DFT results

PtNi₃Ti₄Ge₄ (P-43m, no. 215) by HISS => longitudinal speed of sound in a polycrystal 6.194 km/s, transverse speed of sound in a polycrystal 3.429 km/s, elastic Debye temperature 459.3 K
Al₂ScLu₅N (I4mm, no. 107) by DFT-PBEsol => longitudinal speed of sound in a polycrystal 4.106 km/s, transverse speed of sound in a polycrystal 2.465 km/s, elastic Debye temperature 293.9 K
Ni₃Ru₃CuMo (Pmm2, no. 25) by DFT-PBEsol => longitudinal speed of sound in a polycrystal 5.991 km/s, transverse speed of sound in a polycrystal 3.008 km/s, elastic Debye temperature 433.8 K
Al₃As₂Sb (Pmn2₁, no. 31) by DFT-PBEsol => longitudinal speed of sound in a polycrystal 5.333 km/s, transverse speed of sound in a polycrystal 3.000 km/s, elastic Debye temperature 340.7 K
NiCo₂Rh (P3m1, no. 156) by DFT-PBEsol => longitudinal speed of sound in a polycrystal 6.241 km/s, transverse speed of sound in a polycrystal 3.326 km/s, elastic Debye temperature 491.3 K
In₄Al₂N₅As (Cm, no. 8) by MACE-MPA-0 (machine-learned potential) => longitudinal speed of sound in a polycrystal 5.684 km/s, transverse speed of sound in a polycrystal 2.962 km/s, elastic Debye temperature 393.7 K
Au₂AgRbSe₂ (C2/m, no. 12) by vdW-DF (remark: doubtful: it relaxed to a cell whose proportions differ from the given one's by over 8%) => longitudinal speed of sound in a polycrystal 2.103 km/s, transverse speed of sound in a polycrystal 1.149 km/s, elastic Debye temperature 121.3 K
LaCaSrBaTe₄ (P2/m, no. 10) by DFT-PBEsol => longitudinal speed of sound in a polycrystal 3.636 km/s, transverse speed of sound in a polycrystal 2.047 km/s, elastic Debye temperature 207.5 K
Al₃Rh₃IrCo₂Ti₃ (Imm2, no. 44) by DFT-PBEsol => longitudinal speed of sound in a polycrystal 6.221 km/s, transverse speed of sound in a polycrystal 3.260 km/s, elastic Debye temperature 458.2 K
zinc-blende beryllium selenide by SevenNet-l3i5 (machine-learned potential) => longitudinal speed of sound in a polycrystal 5.693 km/s, transverse speed of sound in a polycrystal 3.179 km/s, elastic Debye temperature 406.6 K
ZnLiRuZr₃ (I4/mmm, no. 139) by DFT-HSE06 => longitudinal speed of sound in a polycrystal 5.294 km/s, transverse speed of sound in a polycrystal 2.945 km/s, elastic Debye temperature 372.8 K
Eu₃BaH₄Cl₄ (I4mm, no. 107) by DFT-PBEsol => longitudinal speed of sound in a polycrystal 3.763 km/s, transverse speed of sound in a polycrystal 2.147 km/s, elastic Debye temperature 267.6 K
Ni₄Mo (C2/m, no. 12) by DFT-PBEsol => longitudinal speed of sound in a polycrystal 5.830 km/s, transverse speed of sound in a polycrystal 2.773 km/s, elastic Debye temperature 410.9 K
AgNi₂Pd₃V₆ (C2/m, no. 12) by DFT-PBEsol => longitudinal speed of sound in a polycrystal 6.099 km/s, transverse speed of sound in a polycrystal 3.188 km/s, elastic Debye temperature 450.6 K
TiSr₆O₈ (Fm-3m, no. 225) by rigid-ion Morse (force field) => longitudinal speed of sound in a polycrystal 5.429 km/s, transverse speed of sound in a polycrystal 3.117 km/s, elastic Debye temperature 399.1 K
In₃MgCa₂Sr₂ (R3m, no. 160) by DFT-PBEsol => longitudinal speed of sound in a polycrystal 3.696 km/s, transverse speed of sound in a polycrystal 2.156 km/s, elastic Debye temperature 228.9 K
rock-salt strontium monosulfide (Fm-3m, no. 225) by PET-MAD-S 1.6 (machine-learned potential) => longitudinal speed of sound in a polycrystal 5.287 km/s, transverse speed of sound in a polycrystal 3.135 km/s, elastic Debye temperature 341.9 K
ordered GaP₀.₂As₀.₈ (Imm2, no. 44) by DFT-PBEsol => longitudinal speed of sound in a polycrystal 5.097 km/s, transverse speed of sound in a polycrystal 2.976 km/s, elastic Debye temperature 350.1 K
Ir₃CoLa₂ (R-3m, no. 166) by DFT-PBEsol => longitudinal speed of sound in a polycrystal 4.267 km/s, transverse speed of sound in a polycrystal 2.058 km/s, elastic Debye temperature 264.0 K
Au3TaSe4 (P-43m) by PET-OMat-S (machine-learned potential) => longitudinal speed of sound in a polycrystal 2.409 km/s, transverse speed of sound in a polycrystal 1.254 km/s, elastic Debye temperature 134.6 K
TiRhCoZn (F-43m) by PET-OMat-S (machine-learned potential) => longitudinal speed of sound in a polycrystal 5.751 km/s, transverse speed of sound in a polycrystal 2.983 km/s, elastic Debye temperature 419.8 K
In4B4P2Sb5As (Fmm2) by PET-OMAD-S (machine-learned potential) => longitudinal speed of sound in a polycrystal 4.447 km/s, transverse speed of sound in a polycrystal 2.319 km/s, elastic Debye temperature 273.3 K
In₆As₅P (P31m, no. 157) by DFT-PBEsol => longitudinal speed of sound in a polycrystal 4.100 km/s, transverse speed of sound in a polycrystal 2.188 km/s, elastic Debye temperature 240.3 K
Y2Ag2MgGa2 (C2/m) by DFT-PBEsol => longitudinal speed of sound in a polycrystal 4.286 km/s, transverse speed of sound in a polycrystal 2.242 km/s, elastic Debye temperature 272.6 K
AuRhAg₂ (Cmmm, no. 65) by DFT-PBEsol => longitudinal speed of sound in a polycrystal 4.063 km/s, transverse speed of sound in a polycrystal 1.816 km/s, elastic Debye temperature 242.6 K
V2MoMn (Fm-3m) by PET-OMat-S (machine-learned potential) => longitudinal speed of sound in a polycrystal 6.418 km/s, transverse speed of sound in a polycrystal 3.253 km/s, elastic Debye temperature 459.3 K
AlIrRuZr (F-43m, no. 216) by DFT-PBEsol => longitudinal speed of sound in a polycrystal 5.764 km/s, transverse speed of sound in a polycrystal 3.147 km/s, elastic Debye temperature 421.1 K
IrAgRu₁₀Mo₂W₂ (Imm2, no. 44) by DFT-PBEsol => longitudinal speed of sound in a polycrystal 6.356 km/s, transverse speed of sound in a polycrystal 3.602 km/s, elastic Debye temperature 494.8 K
Ga₂In₂PdSr (Cmc2₁, no. 36) by DFT-PBEsol => longitudinal speed of sound in a polycrystal 3.645 km/s, transverse speed of sound in a polycrystal 1.935 km/s, elastic Debye temperature 230.6 K
CaY2O4 (Fd-3m) by MACE-MPA-0 (machine-learned potential) => longitudinal speed of sound in a polycrystal 6.302 km/s, transverse speed of sound in a polycrystal 3.225 km/s, elastic Debye temperature 424.8 K
InAl₂As₃ (Cmc2₁, no. 36) by DFT-PBEsol => longitudinal speed of sound in a polycrystal 5.004 km/s, transverse speed of sound in a polycrystal 2.753 km/s, elastic Debye temperature 315.0 K
ordered LaZnAl₀.₂₅In₀.₇₅ (Pm, no. 6) by DFT-PBEsol => longitudinal speed of sound in a polycrystal 3.960 km/s, transverse speed of sound in a polycrystal 2.325 km/s, elastic Debye temperature 266.6 K